DFT results

## Pt-doped Rh Σ5 (310)[001] symmetric tilt grain boundary (fcc), substituting on the most compressed Rh site, one solute atom per 0.91 nm²
DFT (r2SCAN) results
remark: this method missed its lab check
segregation energy relative to a substitutional site in bulk Rh (negative = favorable segregation): 0.04 eV